First-principles data

Compound; Case; Theory; Remark; Result
monoclinic HfO2(001) between TiN(111) electrodes; "Hf atom (bonded to 4 O at 2.02 to 2.22 Å and 1 Ti at 3.09 Å; 1.8 Å from the defect's centre; 2.5 Å into the monoclinic HfO2(001) from the electrode's outer plane) at an O vacancy (0.9 Å outside the electrode's outer plane) in a stack"; PBEsol ΔSCF on r²SCAN geometries; "atoms' shifts narrowly missed their lab check; one small model of the interface; without the defect, a final state screened by an electron from the metal, up to 1 eV under the poorly screened one; the frozen core made Hf's shifts 21% too large in test molecules"; "XPS binding-energy shift of Hf 4f from the same atom's defect-free value 0.08 eV; initial-state contribution to the Hf 4f core-level shift relative to the same atom without the defect 0.21 eV; screening part of the defect-induced Hf 4f core-level shift (same atom, with vs. without the defect) -0.13 eV"
uncharged 180° domain wall in an SnS-type monolayer of Sn2SSe (Sn and S above, Sn and Se below); two walls every 10 cells, initial wall centre on a row whose metal sits up; r²SCAN+rVV10; "not checked against measurements; the wall may be at a saddle, and functionals differ widely"; "domain wall formation energy (< 0 when stripe domains are lower in energy) 59.67 meV/Å; DW thickness via the steepest gradient between neighboring rows 7.9 Å; peak polar displacement between the walls normalised to that of the uniformly polarised layer 1"
OH-terminated α-cristobalite SiO2(101) bearing 4.9 single Si–OH groups per square nanometer; "C atom (in C4H10AlO3; bonded to 2 H, C and Al; one of 2 alike) of the adsorbed product of the step O-AlEt2* + O3 → O-AlEt(CH2CH2-OOOH)* (earlier: AlEt3 monomer binds at O-H and loses Et as C2H6), adsorption density 0.61 nm⁻²"; r²SCAN+rVV10; the product may have lower forms; "C-H bond distance 1.10 Å; d(C–C) 1.54 Å; C-Al bond distance 1.96 Å; perpendicular height above the outermost heavy atom of the adsorbate-free substrate 1.7 Å"
a-GaZnO (Ga:Zn = 5:1); "Ga atom (bonded to 4 O; 3.25 Å from the defect) at interstitial H (charge -1; as a hydroxyl; nearest metals Ga at 2.5 Å, Zn at 2.6 Å, Ga at 2.7 Å, Zn at 2.8 Å and Ga at 3.0 Å)"; LAK on r²SCAN geometries; "such values missed their lab check; a learned potential made the glass; metals trap two of the electrons"; NQCC C_Q for Ga-71 12.7 MHz